Q: What does r2SCAN+rVV10 give for the V₂Se₉(010) surface (space group C2/c, No. 15) (terminated by 3 Se over 2 Se)?
A: The on-site magnetic moment μ of the outermost V atoms is 1.04 Bohr magnetons.

Q: What does r²SCAN give for the Ba₂NiOsO₆(100) surface (space group Fm-3m, No. 225) (terminated by a half layer of Ba₂O₂ over NiOsO₄)?
A: The on-site magnetic moment μ of the outermost Ni atoms is 1.62 Bohr magnetons and the on-site magnetic moment μ of the outermost Os atoms is 0.76 Bohr magnetons.

Q: What does r²SCAN give for the CaCoN(001) surface (space group P4₂/mmc, No. 131) (terminated by a half layer of Ca over CoN) (remark: The ionisation energy lies outside the usual range, so it may be wrong)?
A: The on-site magnetic moment μ of the outermost Co atoms is 1.46 Bohr magnetons.

Q: What does r²SCAN give for the EuBi₂O₄Br(102) surface (space group P4/mmm, No. 123) (terminated by O over O and Bi)?
A: The on-site magnetic moment μ of the outermost Eu atoms is 5.98 Bohr magnetons.

Task: estimate the r2SCAN+U+rVV10 result for the cobaltous hydroxide(110) surface (space group C2/m, No. 12) (terminated by OH over Co).
Answer: on-site magnetic moment μ of the outermost Co atoms 2.57 Bohr magnetons

Task: estimate the r²SCAN result for the (10-1) surface of YFeSi2 (space group P21/m) (ending in Y over Fe).
Answer: on-site magnetic moment μ of the outermost Fe atoms 2.31 Bohr magnetons

Q: What does r2SCAN+U give for the AgCoF₃(11-20) surface (space group R-3c, No. 167) (terminated by 2 F over F)?
A: The on-site magnetic moment μ of the outermost Co atoms is 2.56 Bohr magnetons.

Q: What does r²SCAN give for the Fe₇Co(013) surface (space group Immm, No. 71) (terminated by a half layer of Fe over Fe, Fe, Fe and Co)?
A: The on-site magnetic moment μ of the outermost Fe atoms is 3.15 Bohr magnetons and the on-site magnetic moment μ of the outermost Co atoms is 1.94 Bohr magnetons.

Task: estimate the r²SCAN result for the FeCuSb(101) surface (space group P4/nmm, No. 129) (terminated by Cu over Fe).
Answer: on-site magnetic moment μ of the outermost Fe atoms 2.82 Bohr magnetons

Q: What does r2SCAN+rVV10 give for the C₉H₁₁Cu₂N₁₅(001) surface (space group P-1, No. 2) (terminated by HN over N)?
A: The on-site magnetic moment μ of the outermost Cu atoms is 0.51 Bohr magnetons.

Task: estimate the r²SCAN result for the Ba₂Gd(BO₃)₂Cl(100) surface (space group P2₁/m, No. 11) (terminated by O over Ba).
Answer: on-site magnetic moment μ of the outermost Gd atoms 6.84 Bohr magnetons

Q: What does r2SCAN+U give for a (10-10) slab of potassium trichloronickelate(II) (space group P6₃cm, No. 185) (terminated by Cl over KNiCl)?
A: The on-site magnetic moment μ of the outermost Ni atoms is 1.67 Bohr magnetons.

Q: What does r²SCAN give for the (110) surface of FeCoGa (space group I4mm) (ending in FeCoGa over FeCoGa)?
A: The on-site magnetic moment μ of the outermost Fe atoms is 3.00 Bohr magnetons and the on-site magnetic moment μ of the outermost Co atoms is 1.84 Bohr magnetons.

Q: What does r²SCAN give for the Sr₂IrO₅(100) surface (space group Pnma, No. 62) (terminated by a half layer of O over Sr, O and SrIrO₂)?
A: The on-site magnetic moment μ of the outermost Ir atoms is 0.99 Bohr magnetons.

Q: What does r2SCAN+rVV10 give for the CsCeSiS₄(010) surface (space group Pnma, No. 62) (terminated by a half layer of S over CsCeSiS₂)?
A: The on-site magnetic moment μ of the outermost Ce atoms is 1.00 Bohr magnetons.

Task: estimate the r2SCAN+U result for the (010) surface of Ca2VO4 (space group Pbam) (ending in CaO over O).
Answer: on-site magnetic moment μ of the outermost V atoms 0.80 Bohr magnetons